Calculations on LuScFe8B2 (space group P6/mmm) with PBEsol yield a phonon-limited electrical resistivity at 300 K in the lowest-resistivity direction of 27.80 uOhm cm, a mean spin polarization of the phonon-limited electrical conductivity of 67 %, a magnitude of the mean phonon-limited current spin polarization of 67 % and a maximum current spin polarization in any direction (electron–phonon scattering only) of 77 %.